r2SCAN meta-GGA gives an O vacancy (charge +1; the missing O was bonded to 2 In, 1 Ga and 1 Zn; nearest metals Zn at 2.2 Å, In at 2.2 Å, In at 2.4 Å, Ga at 2.8 Å and Zn at 3.2 Å) in amorphous InGaZnO4 (remark: not checked against measurements; a learned potential made the glass; it may ionize in a larger cell; this form is never the stable one in HSE06) a square root of the second central moment of the full EPR spectrum due to In, Ga and H hyperfine interactions of 334.8 mT, a standard deviation σ of the entire In, Ga and H hyperfine pattern in ESR after removing the nucleus with the largest contribution of 44.5 mT and a spin participation number divided by the number of atoms in the cell (N ≈ 170) of 0.058.